Simulation summary

ZnBeO2 (space group I-42d)
functional: DD-RSH-CAM with spin-orbit coupling
calculated excess of the least direct gap over the band gap by DD-RSH-CAM: 0.00 eV

LiCu3Bi8Te2 (space group P3m1)
functional: r²SCAN+rVV10
volume: 29.1 Å³ per atom